DFT (PBEsol) predicts that Ba$_{2}$PtFeZn$_{6}$ (#225) has a formation energy from the elements of -0.19 eV per atom.
HSE06 hybrid DFT gives Cd$_{6}$TiO$_{8}$ (#225) (at 6 GPa) a mean atomic volume of 13.0 A^3/atom.
DFT (PBEsol) predicts that Cs$_{3}$RbOBr$_{2}$ (#71) has an elastic Debye temperature θ$_{D}$ of 114.5 K.
DFT (PBEsol) predicts that CuMnO$_{2}$ (#2) ((001) biaxial strain, ε = +2%) (remark: doubtful) has a hole effective mass (harmonic mean over directions) of 2.711 mₑ.